Calculated properties

Within r2SCAN, the Pt2Te(0001) surface (space group P63/mmc) (13.0 Å film) is found to have a mean nearest-neighbour distance of 2.651 Å, a slab thickness d between the centres of the outermost atoms of 11.59 Å and a separation of the closest pair of atoms of 2.602 Å. the CaZrP2(11-20) surface (space group R3m) (5.7 Å film) was studied in r2SCAN, where its mean nearest-neighbour distance equals 2.605 Å, its slab thickness d between the centres of the outermost atoms equals 4.013 Å and its separation of the closest pair of atoms equals 2.491 Å. the ScHfCu(100) surface (space group P4/nmm) (7.8 Å film) was studied in r2SCAN, where its mean nearest-neighbour distance equals 2.731 Å, its slab thickness d between the centres of the outermost atoms equals 6.234 Å and its separation of the closest pair of atoms equals 2.673 Å. Within PBEsol, a slab cut parallel to the (100) plane of V2Al3 (about 9 Å thick ({310} on the underlying cubic axes), with Sn for the outermost Al) is found to have a mean nearest-neighbour distance of 2.542 Å, a vertical distance between the top and bottom atoms of 8.026 Å and a separation between a replacement atom and the closest atom in the rest of the thin film of 2.663 Å.